Compound, System, Theory, Remark, Potential energy (relative to the slab at rest and the projectile far away) [eV]
a-SiO₂ (free OH areal density 1.4 nm⁻²), "one impact of a neutral 35 eV Ar atom, normal incidence, impact line 0.34 Å from an O atom 0.6 Å below the top and 1.46 Å from a Si atom 1.2 Å below the top, slab at 0 K, at peak force on the projectile", DFT (r2SCAN), "not checked against measurements; one trajectory, not a mean; a learned potential made the glass", 11.61